[PBE0-D3(BJ)] gas-phase reaction NbOF3 → NbOF2 + F: Nb-F bond length to the leaving ligand in the reactant = 1.857 Å, total WMBO to the leaving ligand = 0.80, inverse compliance constant of the breaking bond = 447 N/m, atoms-in-molecules (AIM) charge on the leaving ligand in the reactant = -0.65 e, electronic dissociation energy to unrelaxed fragments = 614 kJ/mol